Calculated properties

According to LAK on r2SCAN geometries, an O atom (bonded to 1 In, 1 Ga and 2 Zn; 3.71 Å from the defect) at interstitial H (charge -1; as a hydroxyl; nearest metals Zn at 2.6 Å, In at 2.6 Å, In at 2.7 Å, Ga at 3.0 Å and In at 3.4 Å) in non-crystalline InGaZnO₄ formed by cooling at 270 kelvin per picosecond (remark: such values missed their lab check; a learned potential made the glass; metals trap two of the electrons, and in HSE06 such forms are almost never as stable as charge +1; the sign means little, as η is near 1) has a C_Q (e²qQ/h) of ¹⁷O of 3.44 MHz.